{"formula": "titanium disilicide (TiSi2)", "sg": "P3212", "case": "Pb atom occupying a Si lattice site, 1-in-18 replacement", "xc": "vdW-DF", "density of states within about 0.4 eV of the Fermi energy [states/eV per atom]": 0.442}